Calculated properties

compound	system	theory	remark	ionisation energy (polarization's positive face) [eV]	ionisation energy (polarization's negative face) [eV]	electron affinity (polarization's positive face) [eV]	electron affinity (polarization's negative face) [eV]	calculated band gap (counting any surface states) [eV]
a free-standing (101) film of 8 cation layers cut from polar orthorhombic (Pca21) Hf0.5Zr0.5O2	polar axis c, Hf and Zr in alternate planes, with 1 × (O added as a peroxide) on each face per 37 Å² cell	r²SCAN+rVV10	not checked against measurements; it may have no barrier to the lower form; only metastable; the k-mesh can miss a band edge	4.71	6.92	2.33	4.54	2.38